formula & symmetry & case & lab value & theory & calculated lowest direct band-gap energy E$_{dir}$ [eV] \\
\hline
rhombohedral Al$_{4}$C$_{3}$ & - & +0.8% biaxial strain in the (0001) plane & - & PBE+D3 & 2.059 \\
Nb$_{2}$O$_{5}$ & Pbam & - & Nb2O5 (orthorhombic, Pbam): band gap 3.5 eV & HSE & 4.035 \\